First-principles data

HSE06+rVV10 on r2SCAN+rVV10 geometries gives one In atom on free-standing monolayer 1H-MoS2 with a 21.8° tilt boundary of pentagons and heptagons, with S-S bonds (remark: the same calculation in r2SCAN+rVV10 missed its lab check) a binding energy at the global-minimum site with respect to the free atom, positive if bound of 2.76 eV, a saddle-point energy for permeation relative to the free atom of -0.77 eV, a relative energy of the deepest site (zero: adatom on pristine sheet) of -1.27 eV and a transition-state energy of through-layer migration, adatom on the pristine layer as reference of 0.72 eV.
DFT-r2SCAN predicts that planar-constrained hexagonal h-AlN with 8.33% of the cations replaced by Zn and 8.33% by Si (clamped to the wurtzite phase's (0001) plane at -2% biaxial strain, one quasi-random Al40Zn4Si4N48 cell) (remark: not checked against measurements) has a ΔE vs. wurtzite film of 610.4 meV per formula unit.